Task: estimate the r2SCAN result for a Pt dopant on a Sr site in Aurivillius-phase SrBi₂Ta₂O₉ (Cmc2₁, No. 36).
Answer: distance from the Pt atom to its nearest neighbour, O (charge -2) 2.00 Å and displacement of the Pt atom from the lattice site (charge -2) 1.86 Å

Q: What does DD-RSH-CAM give for interstitial Pt in ceria (CeO2) (Fm-3m) (remark: this charge state isn't settled)?
A: The distance from the Pt atom to its nearest neighbour, O (charge +6) is 2.08 Å, the distance from the Pt atom to its nearest neighbour, O (charge +5) is 2.02 Å, the distance from the Pt atom to its nearest neighbour, O (charge +4) is 2.02 Å and the distance from the Pt atom to its nearest neighbour, O (charge +2) is 2.03 Å.

Q: What does DD-RSH-CAM give for a Pt interstitial in Cu2 O1 (Pn-3m, No. 224) (remark: the guest may have taken a host atom's site; this charge state isn't settled)?
A: The distance from the Pt atom to its nearest neighbour, O (charge +1) is 2.00 Å and the distance from the Pt atom to its nearest neighbour, O (charge 0) is 2.01 Å.